DFT results

optB88-vdW gives Ta₂LiAgS₆ (space group Cmmm) a density of states within about 0.2 eV of the Fermi energy of 0.232 states/eV per atom.